Q: What does PBEsol ΔSCF on r2SCAN geometries give for an O atom (bonded to 1 Al at 1.80 Å and 2 W at 2.04 to 2.05 Å; 1.7 Å into the amorphous Al2O3 from the electrode's outer plane) in a stack of a-Al₂O₃ between two W(110) contacts (6.2 extra O/nm²) (remark: atoms' shifts narrowly missed their lab check; one small model of the interface; the stack has a lower, rebuilt form; the oxide's binding energies are probably too high)?
A: The O 1s XPS peak position in binding energy (E_F = 0, calibrated to one measured peak) is 530.98 eV.

Q: What does HSE06 ΔSCF on r2SCAN+rVV10 geometries give for an O atom (in C3H8AlO2; bonded to C and Al; accepting an H bond from O) of the adsorbed product of the step O-AlMe(OiPr)* + H2O → O-Al(OH)(OiPr)* + CH4 (earlier: AlMe2(OiPr) monomer binds at O-H and loses Me as CH4) on (101) surface of α-cristobalite SiO₂ with a single-silanol density of 4.9 nm⁻² (coverage 0.61 per nm²) (remark: its lab check passed, but had no case like this; the product may have lower forms)?
A: The O 1s core ionization energy (relative to the vacuum level of the surface with no adsorbate, calibrated using one experimental peak) is 536.82 eV and the O 1s chemical shift referenced to the substrate's own O 1s line is -1.14 eV.

Q: What does PBEsol ΔSCF on r2SCAN+rVV10 geometries give for an O atom (bonded to H and C; donating an H bond to O) of intact adsorbed EtCOOH on a-Al₂O₃ (7.2 OH/nm²) (coverage 0.90 per nm²) (remark: one small patch, and a learned potential made the glass; the surface is metastable, as it has a lower form)?
A: The O 1s core ionization energy (relative to the vacuum level of the surface with no adsorbate, calibrated using one experimental peak) is 538.98 eV and the O 1s chemical shift referenced to the substrate's own O 1s line is 2.94 eV.

Task: estimate the HSE06 ΔSCF on r2SCAN+rVV10 geometries result for a surface O atom (bonded to H and Hf, and to Hf of the adsorbate; accepting an H bond from O; 1.7 Å below the adsorbate-free surface's top heavy atom) beside the adsorbed product of the step O-H* + Hf(NMe2)4 → O-Hf(NMe2)3* + HNMe2 on a-HfO₂ (6.7 OH/nm²) (coverage 0.84 per nm²) (remark: its lab check passed, but had no case like this; one small patch, and a learned potential made the glass; the product may have lower forms).
Answer: O 1s core ionization energy (relative to the vacuum level of the surface with no adsorbate, calibrated using one experimental peak) 536.29 eV and O 1s chemical shift referenced to the substrate's own O 1s line 1.94 eV

Q: What does PBEsol ΔSCF on r2SCAN+rVV10 geometries give for an O atom (in CH2O; bonded to C, and to 2 Mo of the surface) of the adsorbed product of the step OMe* → H2C=O* + H* (earlier: OMe is adsorbed alone) on pristine molybdenum (110) substrate (coverage 0.89 per nm²) (remark: the product may have lower forms)?
A: The BE(O 1s) relative to the Fermi edge with single-line experimental calibration is 531.44 eV.

Task: estimate the PBEsol ΔSCF on r2SCAN+rVV10 geometries result for a surface O atom (bonded to Ga and In, and to Zn of the adsorbate; 1.1 Å below the adsorbate-free surface's top heavy atom; one of 2 alike) beside reacted ZnMe2 (split into CH3Zn (on O) and CH3 (on In)) on bare a-InGaZnO₄ (coverage 0.86 per nm²) (remark: its lab check passed, but had no case like this; one small patch, and a learned potential made the glass; other products may be lower).
Answer: O 1s core ionization energy (relative to the vacuum level of the surface with no adsorbate, calibrated using one experimental peak) 536.12 eV and O 1s chemical shift referenced to the substrate's own O 1s line 0.03 eV

Q: What does PBEsol ΔSCF on r2SCAN+rVV10 geometries give for an O atom (bonded to C; one of 4 alike) of intact adsorbed Cr(CO)6 on bare NiAl (110) substrate (coverage 1.08 per nm²) (remark: its lab check passed, but had no case like this; at best metastable, as a reacted form is lower; a charge-transfer final state, so the main line may lie higher)?
A: The BE(O 1s) relative to the Fermi edge with single-line experimental calibration is 533.08 eV.

Task: estimate the r2SCAN ΔSCF on r2SCAN+rVV10 geometries result for an O atom (bonded to 3 Ru of the surface) of adsorbed atomic O on pristine ruthenium (0001) substrate (coverage 0.99 per nm²).
Answer: BE(O 1s) relative to the Fermi edge with single-line experimental calibration 530.32 eV

Q: What does r2SCAN ΔSCF on r2SCAN+rVV10 geometries give for an O atom (in C5H3F6O2; bonded to H and C; donating an H bond to O) of reacted hexafluoroacetylacetone (enol) (turned into C5H3F6O2 (with H from the slab, on Si)) on Si0.5Ge0.5(100)-(2×1), with one H on each dimer atom (coverage 0.82 per nm²) (remark: its lab check passed, but had no case like this; one random arrangement of the alloy; other products may be lower)?
A: The O 1s core ionization energy (relative to the vacuum level of the surface with no adsorbate, calibrated using one experimental peak) is 538.15 eV.

Task: estimate the HSE06 ΔSCF on r2SCAN+rVV10 geometries result for a surface O atom (bonded to 3 Ge; 1.2 Å below the surface's top heavy atom; one of 12 alike) of clean rutile GeO₂(110) (remark: its lab check passed, but had no case like this).
Answer: E_B(O 1s) (E_vac = 0, calibrated to one experimental line) 538.56 eV and O 1s chemical shift referenced to the substrate's own O 1s line 0.50 eV

Task: estimate the r2SCAN ΔSCF on r2SCAN+rVV10 geometries result for an O atom (in C3H9OSi; bonded to Si, and to Si of the surface) of reacted SiMe3(OMe) (split into C3H9OSi (on Si) and CH3 (on Si)) on adsorbate-free Si(100) with buckled Si-Si dimers in a p(2×2) arrangement (coverage 0.85 per nm²) (remark: its lab check passed, but had no case like this; other products may be lower).
Answer: O 1s core ionization energy (relative to the vacuum level of the surface with no adsorbate, calibrated using one experimental peak) 536.38 eV

Task: estimate the r2SCAN ΔSCF on r2SCAN+rVV10 geometries result for an O atom (in Cl2MoO2; bonded to Mo, and to Ga of the surface) of reacted MoO2Cl2 (split into ClMoO2 (on Ga and N) and Cl (on Ga)) on bare GaN (101̄0) substrate (coverage 1.01 per nm²) (remark: its lab check passed, but had no case like this; other products may be lower; less sure, as electrons probably drifted into a level that the hole pulls down).
Answer: O 1s core ionization energy (relative to the vacuum level of the surface with no adsorbate, calibrated using one experimental peak) 536.17 eV